Calculated properties

- reaction Ru(dmpd)2* → Ru(dmpd)* + dmpd* on Ru(10-15), dmpd: 2,4-dimethylpentadienyl: RPBE//rev-vdW-DF2 (remark: this method puts whole depositions too far uphill) surface reaction energy ΔE, each adsorbate in its own cell -2.81 eV